[DFT-PBEsol] Ca3La3As2PS3 (Cm): mh* (harmonic average over directions) = 0.573 mₑ
[GLLB-SC] Ca3As2 (P63/mmc): mh* (harmonic average over directions) = 1.735 mₑ
[DFT (LDA)] rhombohedral potassium cyanide (R3m): mh* (harmonic average over directions) = 2.950 mₑ
[DFT (LDA)] monoclinic Ga5P3As2 (C2), biaxially strained by -3% in the (010) plane: mh* (harmonic average over directions) = 0.162 mₑ
[DFT-PBEsol] tetragonal BePb3S4 (I-42m) (remark: doubtful: the gap is so narrow that the bands may be inverted): mh* (harmonic average over directions) = 0.461 mₑ
[DFT-r2SCAN] orthorhombic BaSrP2F10 (Imm2): mh* (harmonic average over directions) = 1.391 mₑ
[DFT-PBEsol] Pb3Ti2O5F4 (I4/mmm), at 4 GPa: mh* (harmonic average over directions) = 1.541 mₑ
[DFT-PBEsol] trigonal InGa3Al4N8 (P3m1), +2.25% axial strain in the [0001] direction: mh* (harmonic average over directions) = 0.727 mₑ, strain energy per atom = 5.872 meV/atom, uniaxial stress σ (positive in tension) = 7.504 GPa
[GFN1-xTB (tight binding)] monoclinic W3Se3S2Te (Cm), +2.25% shear, axes [100] and [010] (remark: doubtful: it relaxed to a cell whose proportions differ from the given one's by over 8%): mh* (harmonic average over directions) = 0.541 mₑ, strain energy per atom = 2.425 meV/atom, τ_shear = 1.916 GPa
[r2SCAN+D4] 3R-LaCuO2 (remark: doubtful): mh* (harmonic average over directions) = 2.020 mₑ
[rMGGAC] Al2PoTe2 (Imm2): mh* (harmonic average over directions) = 0.615 mₑ
[DFT-r2SCAN] monoclinic Zn3SnSi2O8 (C2/m): mh* (harmonic average over directions) = 4.905 mₑ, median photon energy of the optical transitions = 8.424 eV
[optB88-vdW] monoclinic Hf4TiSSe9 (Cm) (remark: doubtful: the gap is so narrow that the bands may be inverted): mh* (harmonic average over directions) = 0.233 mₑ
[DFT-r2SCAN] zircon-type hafnium(IV) silicate, -1.5% axial strain in the [110] direction: mh* (harmonic average over directions) = 2.225 mₑ, strain energy per atom = 1.389 meV/atom, uniaxial stress σ (positive in tension) = -2.657 GPa
[DFT-PBEsol] cubic Pb2SnTiO6 (Fm-3m), biaxially strained by +1.5% in the (001) plane: mh* (harmonic average over directions) = 0.483 mₑ, strain energy per atom = 5.144 meV/atom, half-trace of the in-plane stress tensor (compression negative) = 4.477 GPa
[r2SCAN+D3(BJ)] monoclinic C7H3IN4 (P21), 4.5 GPa: mh* (harmonic average over directions) = 0.949 mₑ
[r2SCAN+D4] monoclinic C8H8N2O2 (C2/c) (remark: doubtful): mh* (harmonic average over directions) = 3.526 mₑ
[r2SCAN+rVV10] tetragonal CdSn3O4 (P4mm): mh* (harmonic average over directions) = 0.854 mₑ
[PBEsol+D3] CuH (P63mc), +2.4% biaxial strain in the (0001) plane: mh* (harmonic average over directions) = 0.423 mₑ
[DFT-PBEsol] monoclinic YScAl4N6 (Pm), -1.2% axial strain in the [001] direction: mh* (harmonic average over directions) = 0.420 mₑ, strain energy per atom = 2.139 meV/atom, uniaxial stress σ (positive in tension) = -5.578 GPa
[HSE03] monoclinic MgIn2Se2Te2 (C2) (remark: doubtful): mh* (harmonic average over directions) = 0.323 mₑ
[r2SCAN+D4+SOC] orthorhombic LiSb3O4Br2 (Amm2), biaxially strained by +2% in the (100) plane: mh* (harmonic average over directions) = 0.957 mₑ, strain energy per atom = 5.624 meV/atom, half-trace of the in-plane stress tensor (compression negative) = 2.471 GPa
[DFT-PBEsol] Ba2SeH2 (I4/mmm), +1.6% uniaxial strain along [100] (remark: doubtful: two programs disagree under PBEsol): mh* (harmonic average over directions) = 2.293 mₑ
[DFT-r2SCAN] CsK2Cu3C6 (C2/m): mh* (harmonic average over directions) = 1.004 mₑ